With BEEF-vdW, we obtain for substitutional sulfur on the phosphorus site (site 1 of 2) in triclinic In6P2As3Sb [P1, #1] (1 in 4) (remark: doubtful: it includes the strain energy of another functional's geometry) a ΔE_sub of -0.38 eV.
Calculations on rhombohedral Pt3Te2 [R32, #155] with GGA-PBEsol yield a bulk modulus B0 of 123 GPa.
Calculations on substitutional scandium on the copper site in chalcopyrite CuGaS2 (1 in 10) with r²SCAN yield a ΔE_sub of 0.15 eV.
With GAM, we obtain for Sb substituting for Au in L12 AuCu3 [Pm-3m] (1 in 8) (remark: doubtful: it includes the strain energy of another functional's geometry) a ΔE_sub of -0.23 eV.